First-principles data

We ran LAK on r²SCAN geometries on an O atom (bonded to 1 Ga and 2 Zn; 2.54 Å from the defect) at an O vacancy (charge 0; the missing O was bonded to 2 Ga and 1 Zn; nearest metals Ga at 1.4 Å, Ga at 1.6 Å, Zn at 2.2 Å, Ga at 3.3 Å and In at 3.3 Å) in amorphous InGaZnO4 of low density (5.24 g/cm³) (remark: such values missed their lab check; a learned potential made the glass) and found that its quadrupole coupling C_Q of ¹⁷O is 4.12 MHz.